First-principles data

DFT (r2SCAN) predicts that CdPrRbS3 [P63mc] has a formation energy of -1.66 eV per atom. GW (G₀W₀@r2SCAN) predicts that LiAlTiO4 [Imma] (start: r²SCAN) has a computed band gap of 5.29 eV. r2SCAN+rVV10 predicts that BiTeI [F-43m] has a volume of 39.9 Å³ per atom. r2SCAN+rVV10 predicts that the (102) surface of CdIn2SnAs4 [I-4] has a surface energy of 0.69 J/m².